DFT results

We ran SevenNet-0 (machine-learned potential) on W_Ta in Al2RhTa [P4/mmm] (1 in 8) (remark: doubtful: it relaxed to a cell whose proportions differ from the given one's by over 8%) and found that its substitution energy is 0.51 eV.